Simulation summary

| crystal | symmetry | theory | result |
|---|---|---|---|
| BaFeSO6 | P312, No. 149 | r²SCAN | volume 12.6 Å³ per atom |
| AgPS2 | P4mm, No. 99 | r²SCAN | formation energy -0.06 eV per atom |
| Hf2VPt | P4/mmm, No. 123 | r²SCAN | bulk modulus 167 GPa |
| LuPt2Al | Fm-3m | HSE12s | density of states within about 0.2 eV of the Fermi level 0.346 states/eV per atom; mean Fermi velocity 9.650 10⁵ m/s |